Computed values

[optB88-vdW//rev-vdW-DF2] CH3OH adsorbed on Mo(110) already carrying 2.9 (CH3)3CN adsorbates per square nanometre, surface cell area 1.75 nm² (remark: the same calculation in rev-vdW-DF2 missed its lab check on clean surfaces; the clean surface's cell may differ in width): adsorption energy difference from the bare surface (positive if weaker) = 0.32 eV